Ag14SbZn in Amm2 by r2SCAN -> ΔEf 0.03 eV per atom